Computed values

compound	symmetry	method	atomic volume [Å^3/atom]
IrNRe3	P63mc	r²SCAN	12.6
FeO6OsTi	P312	r2SCAN+U	10.5
Na3BrCl2	P-3m1	HSE06	24.0
Cl2Cs2I4Tc	I4/mmm	r2SCAN+rVV10	37.9
Br2CNP	Pnma	r2SCAN+D4	25.0
BNi3P2Ta3	P-6	r²SCAN	12.2
Ag3AuBr6	P2/m	HSEsol	27.4
Co3F5O	Cm	r²SCAN	10.8